Computed values

Task: estimate the SevenNet-0 (machine-learned potential) result for B20 NiSi (space group P213, #198) (ε = +3% along [110], all other strain components zero).
Answer: energy relative to the unstrained cell 6.330 meV/atom and uniaxial stress, positive in tension 5.657 GPa